Simulation summary

r2SCAN+rVV10 gives ZrO2 (polar orthorhombic Pca2₁) doped with Er on 6.25% of the cation sublattice and charge-balanced by vacancies on 1.56% of O sites (film orientation (001), -2% biaxial strain, Zr30Er2O63 simulation cell, one quasi-random structure) a volume per cation of 33.32 Å^3, a d_polar, anion average, referenced to fluorite sites of 0.284 Å and a mean in-plane stress (tensile positive) of -9.4 GPa.
rev-vdW-DF2 gives loss of a C atom from CCHCHCHC* to the Ru(0001) surface, leaving CHCHCHC* + C* a d(C–C) at the saddle point for the bond being cleaved of 2.26 Å, a transition-state imaginary-mode wavenumber with immobile slab atoms, sign dropped of 199 1/cm, a net charge on the adsorbate at the saddle point (Bader partitioning) of -1.18 e and a ΔZPE‡ (forward) of -0.08 eV.
DFT (r2SCAN) predicts that the (Al_{Si}–B_{Si}) defect complex in α-quartz SiO2 (charge -1, C1 symmetry, atom: the defect's B, with 4 O as neighbours) has an ω_E (stiffest axis, all other atoms clamped) of 900 1/cm, a ν̃_E (intermediate-stiffness axis, all other atoms fixed) of 795 1/cm and an Einstein wavenumber along the softest principal axis (all other atoms fixed) of 659 1/cm.
DFT (PBEsol) gives the band of the symmetric N-C stretch of CH3 bonded to N (mixed with the rock of CH3 bonded to N; 3 modes per cell) at the reacting site after the step N-H* + Hf(NMe2)4 → N-Hf(NMe2)3* + HNMe2 on β-Si3N4(0001) (NH2: 6.0 nm⁻², NH: 6.0 nm⁻²) (computational cell 1.5 nm² in area) (remark: the product may have lower forms) a mean length of the bonds involved in the stretch of 1.445 Å.
ωB97M-V/C-PCM//B3LYP-D4 gives the aqueous cleavage of the Ge-Sn bond of Ge(OH)3-SnH3 (a cluster model of GeSn) by OH⁻ (3 further explicit waters, etchant at 1 mol/L, associative path) (remark: this method missed its lab check) a Gibbs free energy change from the separated reactants to the product complex at 25 °C of 10.5 kJ mol⁻¹.
r2SCAN molecular dynamics gives one impact of a neutral 50 eV Ar atom on p(2×2) asymmetric-dimer model of clean Si(100) (incident at 75° from the normal, on a line that passes 0.90 Å from Si at the top and 1.96 Å from Si 0.7 Å below the top, slab at 0 K, depths below the host's highest atom, negative above it) (remark: one trajectory, not a mean) a slab KE at t = 26 fs of 0.09 eV, a slab KE at t = 30.2 fs of 0.08 eV, a slab KE at t = 51.2 fs of 0.12 eV, a slab KE at t = 61.8 fs of 3.04 eV, a slab KE at t = 69.6 fs of 8.27 eV and a slab KE at t = 88.8 fs of 8.38 eV.
ωB97M-V//ωB97X-D3(BJ) predicts that the gas-phase reaction HCl + SiH3OSiOSiH3 → SiHCl(OSiH3)2 (second reactant: a molecular model of a twofold Si, which is a silylene; surface modeled: silica) (remark: not checked against measurements) has an enthalpy barrier at 298 K with respect to the free reactants on the singlet potential energy surface of 55.7 kJ mol⁻¹.
DFT (r2SCAN) predicts that Mn on Zn's site at the I1 stacking fault on (0001) in ZnO in P63mc (charge 0) has a local magnetic moment on Mn in the site adjacent to the fault plane of 4.46 μ_B and a m_Mn away from the fault (bulk-like site) of 4.47 μ_B.
r2SCAN+rVV10 gives the reaction HfCp(NMe2)3 → Hf(C5H5)(NMe2)2* + NMe2* (HfCp(NMe2)3 = (cyclopentadienyl)tris(dimethylamido)hafnium) at a full inhibitor layer of benzotriazole (bound by benzotriazole → C6H5N3*; 2.0 per nm²) on clean W(110) (1.48 nm² of surface per supercell) (remark: not checked against measurements) a reaction energy from the separated reactants to the adsorbed products of 0.41 eV.
r2SCAN+rVV10 gives a C atom (bonded to O and S, and to 2 Ru of the surface) of intact adsorbed COS on bare RuAl(110) (coverage 1.00 per nm²) (remark: at best metastable, as a reacted form is lower) an internuclear distance of the carbon-oxygen bond of 1.31 Å, an internuclear distance of the carbon-sulfur bond of 1.81 Å, a shortest C–Ru bond length to the surface of 1.98 Å, a d_max(C–Ru_surf) of 2.09 Å and a height above the topmost non-hydrogen atom of the adsorbate-free surface of 1.4 Å.
RPBE//rev-vdW-DF2 gives the surface reaction TaHBr4* + H* → TaBr4* + H2* on the Al-terminated Al3Ta(110) surface (remark: this method puts whole depositions too far uphill) a reaction energy with each species adsorbed separately of -0.21 eV.
RPBE//r2SCAN+rVV10 gives the reaction SiH2Cl2(g) → SiHCl2* + H* (dissociative adsorption) at the two atoms of one dimer (bare Ge and bare Ge) on bare Si(001)-2×1 surface (slab model with a 2.36 nm² lateral cell) (remark: r2SCAN+rVV10 missed its lab check on barriers) a barrier height referenced to the adsorbed state of 0.66 eV, a ΔE_TS with reactants at infinite separation as reference of 0.74 eV, a reverse activation barrier E_a(rev) of 1.64 eV and a ΔE‡_overall, largest rise from any state to a subsequent one of 0.74 eV.